| formula | symmetry | case | functional | result |
|---|---|---|---|---|
| Ni9Fe2Mn | Cmmm | biaxial ε_∥ = -1.5%, (001) plane | DFT-PBEsol | longest Ni–neighbour distance in the first coordination sphere 2.486 angstrom; strain along the (001) plane normal 1.691 % |
| NiPtSi2 | Pmc2_1 | ε_[010] = -3.6%, uniaxial | DFT-PBEsol | longest Ni–neighbour distance in the first coordination sphere 2.760 angstrom; mean lateral strain ε_lat 1.256 % |
| Ni6Pd2Ge7Si | Pm | biaxial ε_∥ = -0.5%, (001) plane | DFT-r2SCAN | longest Ni–neighbour distance in the first coordination sphere 2.884 angstrom; strain along the (001) plane normal 0.548 % |
| NiTiSi4 | Amm2 | under an applied pressure of 2.5 GPa | DFT-r2SCAN | longest Ni–neighbour distance in the first coordination sphere 2.698 angstrom; (V − V_0)/V_0 -2.062 % |